Computed values

* RhAs2O6 (C2/m): r²SCAN elastic constant C44 63.3 GPa, elastic constant C55 71.4 GPa, elastic constant C66 106 GPa, elastic constant C15 9.3 GPa, elastic constant C25 23.4 GPa, elastic constant C35 39.2 GPa
* PtCu4Au5 (P4/mmm): r²SCAN elastic constant C11 191 GPa, elastic constant C12 151 GPa, elastic constant C13 162 GPa, elastic constant C33 176 GPa, elastic constant C44 69.1 GPa, elastic constant C66 43.8 GPa
* Na2CN2 (C2/m): r²SCAN elastic constant C11 83.7 GPa, elastic constant C12 25.7 GPa, elastic constant C13 34.4 GPa, elastic constant C22 87.7 GPa, elastic constant C23 19.1 GPa, elastic constant C33 117 GPa
* SrPdZn3 (Cmcm): r²SCAN elastic constant C11 78.4 GPa, elastic constant C12 57.8 GPa, elastic constant C13 54.9 GPa, elastic constant C22 80.7 GPa, elastic constant C23 59.3 GPa, elastic constant C33 66.5 GPa
* Sc6Pd5Bi (Immm): r²SCAN elastic constant C44 33.3 GPa, elastic constant C55 28.9 GPa, elastic constant C66 40.8 GPa
* CsRbGa2As2O7 (Imm2): r²SCAN elastic constant C44 9.3 GPa, elastic constant C55 25.9 GPa, elastic constant C66 18.2 GPa
* Li2ZnGeO4 (Pmn21): r²SCAN elastic constant C44 41.0 GPa, elastic constant C55 42.7 GPa, elastic constant C66 40.5 GPa
* TlCu2IBr2 (P21/m): r²SCAN+rVV10 elastic constant C11 29.1 GPa, elastic constant C12 19.7 GPa, elastic constant C13 14.4 GPa, elastic constant C22 39.1 GPa, elastic constant C23 17.3 GPa, elastic constant C33 26.6 GPa